First-principles data

compound & space group & case & functional & remark & result \\
\hline
palladium & Fm$\bar{3}$m & tensile loading in the [111] direction, uniaxial stress state & RPBE & past the first instability in r2SCAN & true stress in tension at 25% strain 18.9 GPa; true stress in tension at 27.5% strain 18.8 GPa; true stress in tension at 30% strain 18.6 GPa; true stress in tension at 32.5% strain 18.2 GPa \\
ruthenium oxide & P4$_{2}$/mnm & rutile structure, uniaxial tensile stress along [100] & RPBE & - & true stress in tension at 15% strain 24.4 GPa \\
cobalt & P6$_{3}$/mmc & tensile loading in the [10$\bar{1}$1] direction, uniaxial stress state & r2SCAN & - & true stress in tension at 6.2% strain 8.19 GPa; true stress in tension at 6.6% strain 8.06 GPa; true stress in tension at 6.9% strain 7.87 GPa \\
Ru & Fm-3m & in uniaxial strain normal to (100), lateral lattice held & RPBE & past the first instability in r2SCAN & true stress in tension at 9% strain 30.9 GPa; true stress in tension at 12% strain 37.5 GPa; true stress in tension at 15% strain 42.7 GPa; true stress in tension at 18% strain 46.4 GPa; true stress in tension at 21% strain 48.7 GPa; true stress in tension at 24% strain 49.7 GPa \\
GaAs & F-43m & ordered alloy with Te on 1 of 8 As sites, neutral Ga8As7Te cell of symmetry F-43m, in tension along [111], other stresses relaxed & r2SCAN & - & true stress in tension at 15% strain 10.2 GPa; true stress in tension at 16.2% strain 10.1 GPa; true stress in tension at 17.5% strain 9.64 GPa \\
gallium antimonide & F$\bar{4}$3m & tensile loading in the [100] direction, uniaxial stress state & PBEsol & - & true stress in tension at 15% strain 8.82 GPa; true stress in tension at 17.5% strain 9.84 GPa; true stress in tension at 20% strain 10.6 GPa; true stress in tension at 22.5% strain 11.3 GPa; true stress in tension at 25% strain 11.7 GPa; true stress in tension at 27.5% strain 11.6 GPa \\
titanium aluminide & P4/mmm & L1_0 structure, deformed only along the normal to (100), lattice in the plane held & RPBE & past the first instability in r2SCAN & true stress in tension at 21% strain 20.7 GPa; true stress in tension at 24% strain 21.2 GPa; true stress in tension at 27% strain 21.3 GPa; true stress in tension at 30% strain 21.2 GPa; true stress in tension at 33% strain 20.8 GPa \\
NbN & Fm-3m & under a constant hydrostatic tension of 2 GPa, in tension along [100], other stresses relaxed, stress and strain counted from the hydrostatic state & RPBE & in r2SCAN the structure is unstable, or nearly so, even before it's strained & true stress in tension at 1% strain 5.20 GPa; true stress in tension at 2.5% strain 11.4 GPa; true stress in tension at 5% strain 18.3 GPa; true stress in tension at 7.5% strain 21.9 GPa; true stress in tension at 10% strain 23.7 GPa; true stress in tension at 12.5% strain 23.9 GPa \\
silicon carbide & F$\bar{4}$3m & relaxed [100] tensile loading at a fixed hydrostatic pressure of 4 GPa, with the pressurized crystal as the stress and strain reference & PBEsol & - & true stress in tension at 15% strain 55.0 GPa; true stress in tension at 17.5% strain 63.8 GPa; true stress in tension at 20% strain 72.1 GPa; true stress in tension at 22.5% strain 79.7 GPa; true stress in tension at 25% strain 86.3 GPa; true stress in tension at 27.5% strain 92.0 GPa \\
MgF2 & P42/mnm & rutile-type structure, in tension along [001], other stresses relaxed & RPBE & - & true stress in tension at 1% strain 1.43 GPa; true stress in tension at 2.5% strain 3.44 GPa; true stress in tension at 5% strain 6.42 GPa; true stress in tension at 7.5% strain 9.01 GPa; true stress in tension at 10% strain 11.2 GPa; true stress in tension at 12.5% strain 13.0 GPa \\
table salt & Fm$\bar{3}$m & tensile loading in the [110] direction, uniaxial stress state & PBEsol & past the first instability in r2SCAN & true stress in tension at 37.5% strain 5.09 GPa \\
zinc(II) sulfide & F$\bar{4}$3m & tensile loading in the [110] direction, uniaxial stress state & RPBE & - & true stress in tension at 30% strain 9.46 GPa \\
barium fluoride & Fm$\bar{3}$m & fluorite structure, uniaxial tension along [110], all other stress components relaxed & RPBE & - & true stress in tension at 15% strain 5.10 GPa \\
antimony tritelluride & R$\bar{3}$m & tetradymite structure, [0001] tension, transverse and shear stresses relaxed & optB88-vdW & - & true stress in tension at 10.8% strain 1.28 GPa; true stress in tension at 12.5% strain 1.24 GPa; true stress in tension at 15% strain 1.20 GPa \\
aluminum nitride & P6$_{3}$mc & ordered alloy with Te substituting for 1 of 8 N atoms, WZ structure, P3m1 Al$_{8}$N$_{7}$Te cell, charge state q = 0, tension ∥ [0001], other σ$_{ij}$ = 0 & PBEsol & - & true stress in tension at 1% strain 2.97 GPa; true stress in tension at 2.5% strain 7.28 GPa; true stress in tension at 5% strain 13.9 GPa; true stress in tension at 7.5% strain 19.4 GPa; true stress in tension at 8.8% strain 21.3 GPa; true stress in tension at 9.4% strain 21.9 GPa \\
scandium mononitride & Fm$\bar{3}$m & tensile loading in the [110] direction, uniaxial stress state & r2SCAN & - & true stress in tension at 1% strain 3.97 GPa; true stress in tension at 2.5% strain 9.52 GPa; true stress in tension at 5% strain 17.7 GPa \\
Rh2Si & Pnma & Co2Si-type structure, axes b < a < c, in tension along [001], other stresses relaxed & PBEsol & - & true stress in tension at 15% strain 12.8 GPa; true stress in tension at 17.5% strain 13.2 GPa; true stress in tension at 20% strain 13.4 GPa; true stress in tension at 22.5% strain 13.2 GPa; true stress in tension at 25% strain 12.7 GPa \\
TaSi2 & P6222 & C40 structure, in tension along [2-1-10], other stresses relaxed & PBEsol & - & true stress in tension at 1% strain 3.40 GPa; true stress in tension at 2.5% strain 8.04 GPa; true stress in tension at 5% strain 14.6 GPa; true stress in tension at 7.5% strain 20.1 GPa; true stress in tension at 10% strain 24.3 GPa; true stress in tension at 12.5% strain 27.3 GPa \\
Mo & Im-3m & ordered alloy with Sn on 1 of 16 Mo sites, neutral Mo15Sn cell of symmetry Pm-3m, in tension along [100], other stresses relaxed & PBEsol & - & true stress in tension at 15% strain 22.3 GPa \\
cadmium selenide & P6$_{3}$mc & WZ, [10$\bar{1}$0] tension, other σ$_{ij}$ = 0 & PBEsol & - & true stress in tension at 15% strain 6.61 GPa; true stress in tension at 17.5% strain 7.32 GPa; true stress in tension at 20% strain 7.60 GPa; true stress in tension at 21.2% strain 7.38 GPa; true stress in tension at 22.5% strain 2.69 GPa \\
gold & Fm$\bar{3}$m & tensile loading in the [100] direction, uniaxial stress state & PBEsol & past the first instability in r2SCAN & true stress in tension at 7.5% strain 4.47 GPa \\
platinum dialuminide & Fm$\bar{3}$m & CaF2-type, uniaxial tensile stress along [111] superimposed on a fixed hydrostatic pressure of 4 GPa, other stresses relaxed, stress and strain measured from the pressurized state & PBEsol & past the first instability in r2SCAN & true stress in tension at 15% strain 13.5 GPa; true stress in tension at 17.5% strain 14.7 GPa; true stress in tension at 20% strain 15.7 GPa; true stress in tension at 22.5% strain 17.0 GPa; true stress in tension at 25% strain 18.3 GPa; true stress in tension at 27.5% strain 19.2 GPa \\
TaAl3 & I4/mmm & D022 structure, in tension along [101], other stresses relaxed & PBEsol & - & true stress in tension at 15% strain 19.2 GPa; true stress in tension at 17.5% strain 18.7 GPa \\
ZnO & P63mc & wurtzite structure, in uniaxial strain normal to (11-20), lateral lattice held & PBEsol & - & true stress in tension at 18% strain 25.3 GPa \\